Calculated properties

At the PBEsol level, a (110) slab of Ti-Au-Cu compound Ti2AuCu (space group P4mm) (6.8 Å film) shows a mean distance to the nearest neighbour of 2.595 Å, a distance between the film's outermost nuclei of 4.572 Å and a shortest distance between two atoms of 2.488 Å.
According to rev-vdW-DF2, an atomically thin sheet of ordered SnS0.25Se0.5Te0.25 (space group Pm) (1 layer) has a mean distance to the nearest neighbour of 2.755 Å, a height between the outermost atoms of 8.528 Å, a lattice constant a of 4.243 Å and a lattice constant b of 4.550 Å.
At the PBE level, a (001) slab of cobalt nickel silicide CoNiSi2 (space group P21) (17.9 Å film) shows a mean distance to the nearest neighbour of 2.322 Å, a distance between the film's outermost nuclei of 16.42 Å and a shortest distance between two atoms of 2.282 Å.
According to PBEsol, the (111) surface of Fe (space group Fm-3m) (9.8 Å film) (remark: doubtful) has a mean distance to the nearest neighbour of 2.349 Å, a distance between the film's outermost nuclei of 7.723 Å and a shortest distance between two atoms of 2.335 Å.
At the PBE level, the (11-20) surface of HfTaC2 (space group R-3m) (9.7 Å film) shows a mean distance to the nearest neighbour of 2.177 Å, a distance between the film's outermost nuclei of 7.973 Å and a shortest distance between two atoms of 2.085 Å.
At the PBEsol level, the (110) surface of La2Co3 (space group Cmce) (4.3 Å film) shows a mean distance to the nearest neighbour of 2.552 Å, a distance between the film's outermost nuclei of 3.236 Å and a shortest distance between two atoms of 2.355 Å.
At the PBEsol level, a (110) slab of CsBrF (space group I4/mmm) (12.1 Å film) shows a mean distance to the nearest neighbour of 2.571 Å, a distance between the film's outermost nuclei of 9.261 Å and a shortest distance between two atoms of 2.407 Å.
At the PBEsol level, a (110) slab of B1 silver monochloride (9.6 Å film) shows a mean distance to the nearest neighbour of 2.657 Å, a distance between the film's outermost nuclei of 7.747 Å and a shortest distance between two atoms of 2.611 Å.